Calculated properties

crystal & system & functional & remark & harmonic wavenumber (intensity-weighted mean) [cm-1] \\
\hline
(10-10) surface of β-Si3N4 bearing 4.5 NH2 and 4.5 NH per square nanometer & band of the rock of NH2 bonded to Si (6 modes per cell), in-plane cell area of 1.3 nm² & GGA-PBEsol & such values missed their lab check in r2SCAN+rVV10 & 932 \\